the I-loss step ScI₃* → ScI₂* + I* on the ScSi(010) slab (Sc/Si-terminated, bulk cell edges c < a < b) was studied in harmonic transition-state theory on rev-vdW-DF2 (remark: this method missed its lab check on barriers; the program warned about an electronic state), where its log10 of the reverse rate constant in s⁻¹ at 300 °C, per site at unit coverages equals 9.3. the splitting of adsorbed Ta(NH₂)Br₄ into adsorbed Ta(NH)Br₄ and one hydrogen adatom on the nitrogen-terminated (101̄1) plane of epsilon-phase TaN was studied in harmonic transition-state theory on optB88-vdW//rev-vdW-DF2 (remark: the same calculation in rev-vdW-DF2 missed its lab check on barriers; only an estimate, as no saddle converged; a reactant or product has no intact minimum), where its log10 of the reverse rate constant in s⁻¹ at 300 °C, per site at unit coverages equals -5.4. Si₃H₈* → SiH₃SiH₂* + SiH₃* on Si-terminated CoSi₂(111) with 16.1 preadsorbed Si atoms/nm² (cell cross-section 1.12 nm^2) was studied in harmonic transition-state theory on RPBE//rev-vdW-DF2, where its log10 of the reverse rate constant in s⁻¹ at 300 °C, per site at unit coverages equals -6.9 and its log10 of the reactive sticking coefficient at 300 °C equals -17.0. Within harmonic transition-state theory on optB88-vdW//rev-vdW-DF2, the reaction Al(CH3)2F* → Al(CH3)F* + CH3* on Ru(0001) (remark: the same calculation in rev-vdW-DF2 missed its lab check on barriers; no saddle, as the path falls straight to the products; a reactant or product has no intact minimum) is found to have a log10 of the reverse rate constant in s⁻¹ at 300 °C, per site at unit coverages of 10.3. Within harmonic transition-state theory on rev-vdW-DF2, the reaction Ti(N(CH3)2)(Cp)* → Ti(N(CH3)2)* + (Cp)* on Si-terminated C54-TiSi2(111) (remark: this method missed its lab check on barriers; the surface itself rearranges; no saddle, and the path may rise further) is found to have a log10 of the reverse rate constant in s⁻¹ at 300 °C, per site at unit coverages of 4.9. the step in which adsorbed MoO₂(CH₃)I and adsorbed H react to give adsorbed MoO₂I and adsorbed CH₄ on Mo(110) was studied in harmonic transition-state theory on optB88-vdW//rev-vdW-DF2 (remark: the same calculation in rev-vdW-DF2 missed its lab check on barriers; a bond is so stretched that an adsorbate may be little more than its pieces; the saddle is only one stage's, and another may be higher; DFT didn't follow the whole path), where its log10 of the reverse rate constant in s⁻¹ at 300 °C, per site at unit coverages equals 6.0. the reaction cyclo[CH(SiCl3)CHCHCHCH]* → cyclo[CH(SiCl2)CHCHCHCH]* + Cl* on Si-terminated tetragonal MoSi2(112) was studied in harmonic transition-state theory on r2SCAN+rVV10//rev-vdW-DF2 (remark: the same calculation in rev-vdW-DF2 missed its lab check on barriers; the surface itself rearranges), where its log10 of the reverse rate constant in s⁻¹ at 300 °C, per site at unit coverages equals -10.7. Within harmonic transition-state theory on r2SCAN+rVV10//rev-vdW-DF2, dissociation of adsorbed AlH(CH₃)₂I into Al(CH₃)₂I* and H* on Al-terminated Al₃Ti(110) (remark: the same calculation in rev-vdW-DF2 missed its lab check on barriers; an adsorbate has partly split) is found to have a log10 of the reverse rate constant in s⁻¹ at 300 °C, per site at unit coverages of 13.1. the step in which adsorbed Ir(CH₂CHCH₂)(CO)₃ and adsorbed O react to give adsorbed Ir(CO)₃ and adsorbed CH₂CH(CH₂)O on Ir(111) was studied in harmonic transition-state theory on optB88-vdW//rev-vdW-DF2 (remark: the same calculation in rev-vdW-DF2 missed its lab check on barriers; the saddle is only one stage's, and another may be higher; the barrier may be far too high, as the path may not begin at the reactant's lowest pose; DFT didn't follow the whole path), where its log10 of the reverse rate constant in s⁻¹ at 300 °C, per site at unit coverages equals -11.0. Al(Me-amd)(CH₃)₂* → Al(Me-amd)(CH₃)* + CH₃* on the Al/Co-terminated CoAl(110) surface (Me-amd: N,N'-dimethylacetamidinate) was studied in harmonic transition-state theory on rev-vdW-DF2 (remark: this method missed its lab check on barriers), where its log10 of the reverse rate constant in s⁻¹ at 300 °C, per site at unit coverages equals 7.6 and its log10 of the reactive sticking coefficient at 300 °C equals 0.0. Within harmonic transition-state theory on r2SCAN+rVV10//rev-vdW-DF2, CH₂CC* → CH₂C* + C* on the Mo/N-terminated β-Mo₂N(001) surface (remark: the same calculation in rev-vdW-DF2 missed its lab check on barriers) is found to have a log10 of the reverse rate constant in s⁻¹ at 300 °C, per site at unit coverages of -8.1. Al(N(CH₃)₂)2(ad) + NiCl₂(ad) → Al(N(CH₃)₂)2Cl(ad) + NiCl(ad) on NiAl(110) (Al/Ni-terminated) was studied in harmonic transition-state theory on r2SCAN+rVV10//rev-vdW-DF2 (remark: the same calculation in rev-vdW-DF2 missed its lab check on barriers), where its log10 of the reverse rate constant in s⁻¹ at 300 °C, per site at unit coverages equals 9.5. the reaction Al(CH3)3Cl* + Cu* → Al(CH3)2Cl* + Cu(CH3)* on Cu(111) was studied in harmonic transition-state theory on RPBE//rev-vdW-DF2 (remark: the saddle is only one stage's, and another may be higher; a lower minimum than the products' lies just after the saddle; DFT didn't follow the whole path), where its log10 of the reverse rate constant in s⁻¹ at 300 °C, per site at unit coverages equals 7.8. dissociation of adsorbed SiI₂OCH₃ into SiIOCH₃* and I* on Si-terminated NbSi₂(101̄2) was studied in harmonic transition-state theory on rev-vdW-DF2 (remark: this method missed its lab check on barriers; the surface itself rearranges), where its log10 of the reverse rate constant in s⁻¹ at 300 °C, per site at unit coverages equals 8.3. Within harmonic transition-state theory on r2SCAN+rVV10//rev-vdW-DF2, the surface reaction Al(CH₃)₃Cl* + TaCl₄* ⟶ Al(CH₃)₂Cl* + Ta(CH₃)Cl₄* on the Al-terminated Al₃Ta(110) slab (remark: the same calculation in rev-vdW-DF2 missed its lab check on barriers) is found to have a log10 of the reverse rate constant in s⁻¹ at 300 °C, per site at unit coverages of 1.9. Within harmonic transition-state theory on r2SCAN+rVV10//rev-vdW-DF2, the reaction COOH* → CO2* + H* on Si-terminated TaSi2(10-12) (remark: the same calculation in rev-vdW-DF2 missed its lab check on barriers; the surface itself rearranges) is found to have a log10 of the reverse rate constant in s⁻¹ at 300 °C, per site at unit coverages of 5.1.